First-principles data

monoclinic EuPt2Si2 (space group C2/m, monoclinic), Sb dopant on a Si site (Sb_Si), substitution level 1/12
functional: DFT (r2SCAN)
remark: doubtful: the result may have an error that comes from the set-up or the analysis
total magnetization of the cell: 0.116 μB

rhombohedral PZT 50/50 (space group R3m, rhombohedral), In dopant on a Pb site (In_Pb) (site 2 of 2), substitution level 1/8
functional: WC
total magnetization of the cell: 1 μB
largest on-site spin moment: 0.504 μB